Computed values

the reaction CH3N(C)CH2* + O* → CH3N(C)CH* + OH* on Ru(0001) | harmonic transition-state theory on optB88-vdW//rev-vdW-DF2 (remark: the same calculation in rev-vdW-DF2 missed its lab check on barriers) | common logarithm of the rate constant of the forward reaction in s⁻¹ per site, at 200 °C and unit coverages -2.9 | common logarithm of the rate constant of the forward reaction in s⁻¹ per site, at 300 °C and unit coverages 0.0 | common logarithm of the rate constant of the forward reaction in s⁻¹ per site, at 400 °C and unit coverages 2.0 | log10 of the reverse reaction rate per site in s⁻¹ at unit coverages and 300 °C 5.7
surface reaction CH₂CHC* + O* ⟶ CHCHC* + OH* on the Rh(111) slab | harmonic transition-state theory on RPBE//rev-vdW-DF2 | common logarithm of the rate constant of the forward reaction in s⁻¹ per site, at 200 °C and unit coverages -0.7 | common logarithm of the rate constant of the forward reaction in s⁻¹ per site, at 300 °C and unit coverages 1.7 | common logarithm of the rate constant of the forward reaction in s⁻¹ per site, at 400 °C and unit coverages 3.4 | log10 of the reverse reaction rate per site in s⁻¹ at unit coverages and 300 °C 5.1
decomposition of surface-bound H₂ to 2 surface-bound hydrogen atoms on Mo(110) already carrying 6.2 Br per nm², slab area 1.12 × 10⁻¹⁴ cm² per cell | harmonic transition-state theory on rev-vdW-DF2 (remark: this method missed its lab check on clean surfaces' barriers) | lg(k_fwd/s⁻¹) at 200 °C 12.9 | lg(k_fwd/s⁻¹) at 300 °C 12.9 | lg(k_fwd/s⁻¹) at 400 °C 12.9 | log10 of the reverse reaction rate per site in s⁻¹ at unit coverages and 300 °C 5.5 | common logarithm of the reaction probability per surface collision from the gas phase at 300 °C, layer blocking not included 0.0
cleavage of adsorbed SiBrI into adsorbed SiI and one Br adatom on the Si-terminated (021) face of TiSi₂ in the C49 structure (lattice constants ordered a < c < b) | harmonic transition-state theory on RPBE//rev-vdW-DF2 (remark: the surface itself rearranges) | lg(k_fwd/s⁻¹) at 200 °C 10.3 | lg(k_fwd/s⁻¹) at 300 °C 10.6 | lg(k_fwd/s⁻¹) at 400 °C 10.9 | log10 of the reverse reaction rate per site in s⁻¹ at unit coverages and 300 °C 2.8
scission of surface-bound CC(O)O into surface-bound CO₂ and a carbon adatom on Cu(111) | harmonic transition-state theory on rev-vdW-DF2 (remark: this method missed its lab check on barriers) | lg(k_fwd/s⁻¹) at 200 °C 5.6 | lg(k_fwd/s⁻¹) at 300 °C 7.0 | lg(k_fwd/s⁻¹) at 400 °C 8.0 | log10 of the reverse reaction rate per site in s⁻¹ at unit coverages and 300 °C 8.7
the reaction Ir(MeCp)(chd)* → Ir(chd)* + (MeCp)* on Ir(211), chd: 1,3-cyclohexadiene | harmonic transition-state theory on RPBE//rev-vdW-DF2 | lg(k_fwd/s⁻¹) at 200 °C 5.1 | lg(k_fwd/s⁻¹) at 300 °C 6.5 | lg(k_fwd/s⁻¹) at 400 °C 7.4 | log10 of the reverse reaction rate per site in s⁻¹ at unit coverages and 300 °C -7.3 | log10 of the fraction of gas-phase collisions with the surface that lead to reaction at 300 °C 0.0
reaction RhF6* + Si* → RhF5* + SiF* on Si-terminated MnP-type RhSi(011) (axes b < a < c) | harmonic transition-state theory on RPBE//rev-vdW-DF2 (remark: the path may rise further; a lower minimum lies just before the saddle; only an estimate, as no saddle converged) | common logarithm of the rate constant of the forward reaction in s⁻¹ per site, at 200 °C and unit coverages 11.6 | common logarithm of the rate constant of the forward reaction in s⁻¹ per site, at 300 °C and unit coverages 11.8 | common logarithm of the rate constant of the forward reaction in s⁻¹ per site, at 400 °C and unit coverages 11.9
reaction CH₃C(CH₂)CH₃(a) → CH₃C(CH)CH₃(a) + H(a) on Al-terminated γ-TiAl(110) | harmonic transition-state theory on RPBE//rev-vdW-DF2 | lg(k_fwd/s⁻¹) at 200 °C 0.0 | lg(k_fwd/s⁻¹) at 300 °C 2.0 | lg(k_fwd/s⁻¹) at 400 °C 3.4 | log10 of the reverse reaction rate per site in s⁻¹ at unit coverages and 300 °C 4.4 | log10 of the fraction of gas-phase collisions with the surface that lead to reaction at 300 °C -15.0
decomposition of surface-bound Ti(CH₃)F₃ to surface-bound TiF₃ and CH₃ on aluminum-terminated Al₃Ti(110) | harmonic transition-state theory on r²SCAN+rVV10//rev-vdW-DF2 (remark: the same calculation in rev-vdW-DF2 missed its lab check on barriers) | lg(k_fwd/s⁻¹) at 200 °C 4.1 | lg(k_fwd/s⁻¹) at 300 °C 5.8 | lg(k_fwd/s⁻¹) at 400 °C 7.0
the reaction AlH3* → AlH2* + H* on Al-terminated Al3Ta(110) | harmonic transition-state theory on RPBE//rev-vdW-DF2 | lg(k_fwd/s⁻¹) at 200 °C 6.6 | lg(k_fwd/s⁻¹) at 300 °C 7.9 | lg(k_fwd/s⁻¹) at 400 °C 8.8 | log10 of the fraction of gas-phase collisions with the surface that lead to reaction at 300 °C 0.0
reaction Ni(tmeda)Cl* → Ni(tmeda)* + Cl* on Ni-terminated δ-Ni2Si(100) (axes b < a < c), tmeda: tetramethylethylenediamine | harmonic transition-state theory on rev-vdW-DF2 (remark: this method missed its lab check on barriers) | lg(k_fwd/s⁻¹) at 200 °C 12.5 | lg(k_fwd/s⁻¹) at 300 °C 12.5 | lg(k_fwd/s⁻¹) at 400 °C 12.5 | log10 of the reverse reaction rate per site in s⁻¹ at unit coverages and 300 °C 9.1
HF* → F* + H* on hexagonal MoSi₂(10-11) (Si-terminated) | harmonic transition-state theory on RPBE//rev-vdW-DF2 | lg(k_fwd/s⁻¹) at 200 °C 7.0 | lg(k_fwd/s⁻¹) at 300 °C 7.7 | lg(k_fwd/s⁻¹) at 400 °C 8.2 | log10 of the reverse reaction rate per site in s⁻¹ at unit coverages and 300 °C -1.7 | log10 of the fraction of gas-phase collisions with the surface that lead to reaction at 300 °C -5.6
reaction acac* → CH3C(O)CC(CH3)O* + H* on Al-terminated RuAl(100), acac: acetylacetonate | harmonic transition-state theory on r²SCAN+rVV10//rev-vdW-DF2 (remark: the same calculation in rev-vdW-DF2 missed its lab check on barriers) | lg(k_fwd/s⁻¹) at 200 °C 6.9 | lg(k_fwd/s⁻¹) at 300 °C 8.2 | lg(k_fwd/s⁻¹) at 400 °C 9.2 | log10 of the reverse reaction rate per site in s⁻¹ at unit coverages and 300 °C 6.7
SiHF₂(a) → SiF₂(a) + H(a) on NiSi(111)-Ni/Si | harmonic transition-state theory on rev-vdW-DF2 (remark: this method missed its lab check on barriers) | lg(k_fwd/s⁻¹) at 200 °C 9.7 | lg(k_fwd/s⁻¹) at 300 °C 10.2 | lg(k_fwd/s⁻¹) at 400 °C 10.5 | log10 of the reverse reaction rate per site in s⁻¹ at unit coverages and 300 °C 6.0
surface reaction cyclo[CH(SiCl)CHCHCHCH]* → cyclo[CH(Si)CHCHCHCH]* + Cl* on a CsCl-type RuSi(110) surface terminated by both Ru and Si | harmonic transition-state theory on RPBE//rev-vdW-DF2 | lg(k_fwd/s⁻¹) at 200 °C 0.7 | lg(k_fwd/s⁻¹) at 300 °C 2.8 | lg(k_fwd/s⁻¹) at 400 °C 4.2 | log10 of the reverse reaction rate per site in s⁻¹ at unit coverages and 300 °C 11.9